Simulation summary

With HSE06+D3, we obtain for monoclinic C7H4Br2O in P21/m, no. 11 a calculated band gap of 2.85 eV.
With DFT-HSE06, we obtain for tetragonal ZrPt2Si2 in I4/mmm, no. 139 (on the lattice of ZrNi2Si2) a calculated band gap of 0.00 eV.